We ran r²SCAN on In2ScAlAs4 [R3m] and found that its computed energy gap is 1.21 eV.
We ran SevenNet-0 (machine-learned potential) on CdZn4S4Se [I-4m2] and found that its lowest zone-center optical phonon frequency (negative if imaginary) is 52.66 cm⁻¹.
We ran r²SCAN+D4 on Cs2SeI4 [I4/mmm] (-1.5% biaxial strain in the (001) plane) and found that its computed energy gap is 1.71 eV.
When Mg2ZnC3N6 [C2/m] (at 16 GPa) is calculated with MACE-MPA-0 (machine-learned potential), the atomic volume is 9.7 A^3/atom.
We ran r²SCAN+D3(BJ) on VTi3Si2Ge2 [Pm] (on the lattice of ZrTi3Si2Ge2) and found that its DOS within ~0.2 eV of EF is 0.615 states/eV per atom.
When Ta3Nb4 [I4/mmm] (-2.4% biaxial strain in the (001) plane, other dimensions held) is calculated with PET-OMAD-S (machine-learned potential), the lowest zone-center optical phonon frequency (negative if imaginary) is 42.12 cm⁻¹.
When Ta2Nb7 [C2/m] (+2% biaxial strain in the (100) plane, other dimensions held) is calculated with GGA-PBEsol, the computed energy gap is 0.00 eV.
When ordered Li3Sb0.5As0.5 [P-3m1] (2 + 2 superlattice) is calculated with GGA-PBEsol, the formation enthalpy is -0.66 eV per atom.